Computed values

Formula  Case  Method  Remark  IIR per cell (E ⊥ surface) [km/mol]
hydroxylated (101) face of α-cristobalite SiO2 with 4.9 OH nm⁻² present as single silanols  band of the umbrella of CH3 bonded to N (mixed with the antisymmetric deformation of CH3 bonded to N; 6 modes per cell) at the reacting site after the step Zr-O-H* + Hf(NMe2)4 → Zr-O-Hf(NMe2)3* + HNMe2 (earlier: ZrCl4 binds at O-H and loses Cl as HCl, then H2O replaces the grafted group's Cl with OH, releasing HCl (three times)), 1.6 nm² surface cell  rev-vdW-DF2  not checked against measurements; the product may have lower forms  5.3